With SOGGA11, we obtain for a neutral Ni-on-Si antisite in Ni2Si (Pmmn) (36-atom cell) a density of states within about 0.4 eV of the Fermi energy of 0.688 states/eV per atom. With MS-B86bl, we obtain for a neutral B-site vacancy (V_B) (site 3 of 5) in LiB₆C (Amm2) (pure-element reservoirs, 64-atom supercell) (remark: doubtful: it includes the strain energy of another functional's geometry) a defect formation enthalpy ΔH_f of 5.2 eV. With HSE, we obtain for a neutral Ir vacancy in YIrZn4 (F-43m) (24-atom cell, from the pure elements) (remark: doubtful: it includes the strain energy of another functional's geometry) a defect formation enthalpy ΔH_f of 3.5 eV. With r2SCAN+SOC, we obtain for ordered Ba₂.₅Sr₀.₅Zn₃Ga (P1) (closely spaced dopants) (remark: doubtful: it includes the strain energy of another functional's geometry) an energy change ΔE on forming the pair from isolated defects of -0.009 eV.